First-principles data

## ZnCd4S4Te [I-4]
r²SCAN results
hole conductivity effective mass (directional harmonic mean): 0.350 m_0

## BaSb2As2O11 [R-3m]
PBEsol results
hole conductivity effective mass (directional harmonic mean): 2.138 m_0
Voigt–Reuss–Hill shear modulus: 44.08 GPa
VRH Young's modulus: 111.7 GPa
C11: 179.5 GPa
C12: 73.74 GPa
C13: 38.31 GPa

## GaBNP [P3m1], (0001) plane strained biaxially by -3.6%
PBEsol results
hole conductivity effective mass (directional harmonic mean): 0.397 m_0
E(ε) − E(0): 43.76 meV/atom
mean in-plane stress σ∥ (positive = tensile): -17.65 GPa

## ordered Mg0.2Zn0.8S0.2Se0.8 [R3m]
r²SCAN results
hole conductivity effective mass (directional harmonic mean): 0.384 m_0

## BiAg2NaBrCl5 [P1]
TM results
remark: doubtful
hole conductivity effective mass (directional harmonic mean): 1.806 m_0

## AlScO3 [P21/m]
r²SCAN results
remark: doubtful: two programs disagree under PBEsol
hole conductivity effective mass (directional harmonic mean): 0.942 m_0

## BiRbFr2H2F4 [I4/mmm]
N12 results
hole conductivity effective mass (directional harmonic mean): 0.858 m_0

## SnPb3MgTe5 [R3m]
r²SCAN results
hole conductivity effective mass (directional harmonic mean): 0.130 m_0

## CsGaGeSeS3 [P1]
PBEsol results
remark: doubtful
hole conductivity effective mass (directional harmonic mean): 1.736 m_0

## MoSiGe [P3212]
LAK results
remark: doubtful: the gap is so narrow that the bands may be inverted
hole conductivity effective mass (directional harmonic mean): 0.534 m_0

## Be2Hg2MgS5 [Imm2]
PBEsol results
hole conductivity effective mass (directional harmonic mean): 0.421 m_0

## ordered Mg0.4Cd0.2Hg0.2Zn0.2Se [Cm]
PBEsol results
hole conductivity effective mass (directional harmonic mean): 0.261 m_0
Voigt–Reuss–Hill shear modulus: 16.65 GPa
VRH Young's modulus: 45.11 GPa
ν_VRH: 0.355
longitudinal sound velocity vl (polycrystalline): 3.768 km/s

## RuInLiH6 [P312]
PBEsol results
hole conductivity effective mass (directional harmonic mean): 1.430 m_0
Voigt–Reuss–Hill shear modulus: 12.86 GPa
VRH Young's modulus: 35.42 GPa
C11: 142.9 GPa
C12: 78.24 GPa

## CaAl2As2 [R-3m]
r²SCAN results
hole conductivity effective mass (directional harmonic mean): 0.196 m_0

## La3YAg4Te8 [P1]
PBEsol results
hole conductivity effective mass (directional harmonic mean): 0.367 m_0
Voigt–Reuss–Hill shear modulus: 18.45 GPa
VRH Young's modulus: 48.28 GPa
highest phonon frequency at q = 0 for the cell used in the calculation: 177.1 cm⁻¹
mixing energy relative to YAgTe2 and LaAgTe2 in the P212121 structure: 3.218 meV/atom
ν_VRH: 0.309

## CsPbSb [P63mc]
LDA results
hole conductivity effective mass (directional harmonic mean): 0.248 m_0
Voigt–Reuss–Hill shear modulus: 13.39 GPa
VRH Young's modulus: 34.02 GPa
C11: 40.69 GPa
C12: 18.43 GPa